First-principles data

Q: What does r²SCAN+rVV10 give for a vacant O site at the (101̄0)-oriented 180° domain wall in w-ZnO (the zigzag inversion boundary IDB*, charge 0, one defect per 101 Å² of wall, wall moving held flat) (remark: not checked against measurements)?
A: The Eb (wall step through the defect, easier direction) is 1.421 eV, the energy barrier for the domain wall to step through the defect in the harder direction is 1.462 eV, the overall activation energy for the domain wall to cross the defect, easier direction is 1.596 eV, the overall barrier to wall passage through the defect, higher-barrier direction is 1.597 eV and the barrier to domain-wall motion in the defect-free reference, same wall area is 1.500 eV.

Q: What does DFT-PBEsol give for Hf3P2 in Pnma (r2SCAN structure, axes b < c < a)?
A: The ρ₀λ product along a (constant mean free path approximation) is 28.3 ×10⁻¹⁶ Ω m², the ρ₀λ product along b (constant mean free path approximation) is 29.8 ×10⁻¹⁶ Ω m², the ρ₀λ product along c (constant mean free path approximation) is 24.3 ×10⁻¹⁶ Ω m² and the resistivity times electron mean free path (same λ for all states, from the directional mean of the conductivity) is 27.3 ×10⁻¹⁶ Ω m².

Task: estimate the DFT-r2SCAN result for Se on Si's site next to Se on Si's site in diamond cubic Si in Fd-3m (net spin 0 μB at charge +2 and 1 μB at charge +1).
Answer: configuration coordinate displacement ΔQ for the +2/+1 transition 0.59 amu^½ Å and maximum atomic displacement between charge states +2 and +1 0.03 Å

Task: estimate the rev-vdW-DF2 result for W_6 cluster supported on a MoS₂ monolayer (lowest form found, unreacted with the surface) (remark: the same calculation in r2SCAN+rVV10 missed its lab check; rests on an intact structure that is metastable against reacting with the surface).
Answer: binding energy per atom relative to isolated adatoms (positive = bound) 3.48 eV, E_(N−1) + E1 − EN (adsorbed clusters and isolated adatom) 4.91 eV, energy per atom relative to the bulk metal 2.96 eV, cluster binding energy per atom with respect to atoms in vacuum (> 0 if bound) 5.77 eV and ΔE of fission into supported clusters of size 3 and 3 7.34 eV